Computed values

Task: estimate the PBEsol result for an isolated sheet of ScTeCl (+1% equibiaxial in-plane strain).
Answer: lowest optical phonon frequency at Γ (imaginary shown as negative) 125.7 cm⁻¹

Q: What does PBE give for GaCu2ScO4 (P-3m1, no. 164)?
A: The lowest optical phonon frequency at Γ (imaginary shown as negative) is 52.39 cm⁻¹.